Calculated properties

Crystal, System, Method, Remark, Shortest Cu(molecule)–Cu(surface) distance [Å], Shortest distance from the molecule's O to the surface's Cu [Å], max. Δd/d_0 of the molecule's Cu-O bonds on adsorption [%], net Bader charge of the adsorbed molecule [e]
clean Cu(111) surface, "bis(hexafluoroacetylacetonato)copper adsorbed, 1.48 nm² surface unit cell", r²SCAN+rVV10, "a lower, reacted state exists; the adsorbed molecule has a nearly broken bond", 2.39, 2.12, 26, -0.99